First-principles data

## I/Si(111), coverage 10.4 I nm⁻², adsorbed on the clean 2×2 adatom/rest-atom reconstruction, 1.53 nm² cell
r2SCAN+rVV10 results
remark: a rebuilt layer, which a real surface needn't reach
average Bader atomic charge before the modification, for lifted surface Si bonded to 4 of the added I: 0.13 e
Bader charge after modification (mean), lifted surface Si bonded to 4 added I: 1.41 e

## wurtzite AlN (P63mc), Ca on Al's site next to Y on Al's site, charge +1, spin 1, about Cs symmetry, nucleus: N with 3 Al at 1.90 to 1.95 Å and 1 Ca at 2.21 Å, with the most spin, mean of 2 alike
PBEsol on HSE06 geometries results
isotropic hyperfine parameter A_iso of ¹⁴N: 7.75 MHz
nitrogen-14 anisotropic hyperfine parameter (A∥ − a)/2: 12.8 MHz
¹⁴N quadrupole coupling constant e²qQ/h: 3.28 MHz
net spin within the atom's Voronoi cell: 0.545 electrons

## monoclinic hafnia (P2_1/c, no. 14), complex formed by La replacing Hf and La replacing Hf (La_Hf–La_Hf), charge -1, spin 1/2, about C1 symmetry, nucleus: Hf with 7 O at 2.06 to 2.20 Å, 2.16 Å from the atom with the most spin
PBEsol on HSE06 geometries results
remark: this charge is never the stable one; the isotropic part lacks core polarization
isotropic hyperfine coupling constant of ¹⁷⁷Hf: -15.3 MHz
¹⁷⁷Hf anisotropic hyperfine parameter b (A∥ = a + 2b): -0.44 MHz

## HfZrO4 (Pc), Al on Zr's site next to La on Hf's site, polar orthorhombic phase, Hf and Zr in alternate (001) planes, charge -1, spin 1/2, about C1 symmetry
hybrid DFT (HSE06) results
remark: this charge is never the stable one
total spin population on the Al atoms: -0.01 electrons
total spin population on the Hf atoms: -0.02 electrons
total spin population on the La atoms: 0.01 electrons
total spin population on the O atoms: 1.02 electrons
total spin population on the Zr atoms: 0.00 electrons

## hafnon (hafnium silicate), complex formed by Si on the Hf site and Si on the Hf site (Si_Hf–Si_Hf), charge +2, C1 symmetry, local vibrational mode: the highest of 4 found about its light atoms, in a phonon gap
RPBE at r2SCAN's lattice results
remark: its lab check passed, but had no case like this; further local modes may be missing
harmonic vibrational wavenumber: 735 cm^-1

## TiSi2O6 glass, one H2O molecule, at one cell's lowest site, centred 2.28 Å from the nearest atom of the undisturbed glass, closest contact H to O 1.63 Å
r2SCAN on r2SCAN+rVV10 geometries results
remark: not checked against measurements; a learned potential made the glass; bonds of the glass change
insertion energy (from the gas phase, negative when bound): -1.21 eV

## Ga3AlP4 (P-43m, no. 215), Au replacing Al (Au_Al), an ordered alloy
DD-RSH-CAM results
maximum stable charge state, q_max: 1 e
lowest stable net charge: -2 e

## β-Si3N4(0001) with a mixed termination of 6.0 NH2 nm⁻² and 6.0 NH nm⁻², etch step (*N)2(*NH)SiF + HF(g) + H2O(g) → (*N)2SiF2···*NH2 + H2O(g) (HF adding across the Si-N back bond (to *NH), with H2O as the proton's relay; biaxially strained by -2%), 1.44 nm² cell
RPBE//r2SCAN+rVV10 results
remark: not checked against measurements
ΔE_ads of the co-adsorbed reactant pair (negative if favorable): -0.71 eV

## t-phase (P42/nmc) ZrO2 with La and Sc dopants on 6.25% and 6.25% of the cation sites and compensating vacancies on 3.12% of the O sublattice, stress-free, one quasi-random Zr28La2Sc2O62 cell
r2SCAN+rVV10 results
remark: not checked against measurements; the tetragonal cell is distorted, and is tetragonal only on average; the cell is held, and may deform if free
average high-frequency dielectric constant ε∞: 5.01

## elementary step CF2O* + * → CF2* + O* on Pt(111)
RPBE//rev-vdW-DF2 results
remark: not checked against measurements
ΔE_rxn (species adsorbed separately): 1.08 eV

## amorphous multicomponent oxide with In, Ga and Zn cations in a mole ratio of 1:4:1, O atom (of a hydroxyl; neighbours Zn at 2.01 Å (which has 4 O), In at 2.16 Å (5 O); H at 0.966 Å; 0.97 Å from the defect) at interstitial H (charge -1; as a hydroxyl; nearest metals Zn at 2.7 Å, In at 2.7 Å, In at 3.1 Å, Zn at 3.2 Å and Ga at 3.3 Å)
LAK ΔSCF on r2SCAN geometries results
remark: a learned potential made the glass; metals trap two of the electrons, and in HSE06 such forms are almost never as stable as charge +1; without the cell's charged background, about 0.2 eV higher per unit of positive charge
O 1s BE shift vs. mean O BE of the defect-free film: 0.68 eV

## carbon (Fd-3m, no. 227), complex formed by S on a lattice site and B on a lattice site (S_C–B_C), charge 0, spin 1/2, about Cs symmetry, nucleus: C with 4 C at 1.53 to 1.56 Å, 2.98 Å from the atom with the most spin, mean of 2 alike
PBEsol on HSE06 geometries results
¹³C isotropic hyperfine parameter a_iso: 32.7 MHz
axial component b of the carbon-13 hyperfine tensor (A∥ = a + 2b): 0.74 MHz
net spin within the atom's Voronoi cell: 0.008 electrons